{"compound": "O vacancy in amorphous In–Nb–O with a cation ratio In:Nb of 5:1", "system": "averaged over sites", "method": "DD-PBE0", "remark": "a learned potential made the glass; leaves out levels buried in the valence band, so may be too shallow; some of its traps are shallow in r2SCAN, and may ionise in a larger cell", "filled Kohn-Sham defect level relative to the conduction band minimum (charge 0) [eV]": -1.87}
{"compound": "an O vacancy holding one H in amorphous In-Al oxide (In:Al = 2:1)", "system": "mean over sites", "method": "r²SCAN", "remark": "a learned potential made the glass; not checked against measurements; leaves out levels buried in the valence band, so may be too shallow; some of its traps are shallow in r2SCAN, and may ionise in a larger cell", "filled Kohn-Sham defect level relative to the conduction band minimum (charge -1) [eV]": -0.43}
{"compound": "single H at an O vacancy in amorphous In-Ga-Sn-Zn-O with atomic ratio In:Ga:Sn:Zn = 2:1:1:2", "system": "averaged over sites", "method": "HSE06 (relaxed in HSE06)", "remark": "a learned potential made the glass; not checked against measurements; leaves out levels buried in the valence band, so may be too shallow; some of its traps are shallow in r2SCAN, and may ionise in a larger cell", "filled Kohn-Sham defect level relative to the conduction band minimum (charge -1) [eV]": -0.88}
{"compound": "O vacancy in amorphous In2O3 (in cells of 150 atoms)", "system": "averaged over sites", "method": "DD-PBE0", "remark": "a learned potential made the glass; leaves out levels buried in the valence band, so may be too shallow; some of its traps are shallow in r2SCAN, and may ionise in a larger cell", "filled Kohn-Sham defect level relative to the conduction band minimum (charge 0) [eV]": -1.17}
{"compound": "interstitial H in amorphous In-Sn-Zn oxide (In:Sn:Zn = 4:1:1)", "system": "mean over sites", "method": "HISS", "remark": "a learned potential made the glass; not checked against measurements; leaves out levels buried in the valence band, so may be too shallow; some of its traps are shallow in r2SCAN, and may ionise in a larger cell", "filled Kohn-Sham defect level relative to the conduction band minimum (charge -1, as a hydroxyl beside two trapped electrons) [eV]": -1.06}